Calculations on CdSnGe2As4 [I-4] with DFT (r2SCAN) (remark: doubtful: the cell and its end members may not have kept one structure) yield an energy of mixing from CdGeAs2 and SnGeAs2 in the I-42d structure of 33.45 meV/atom.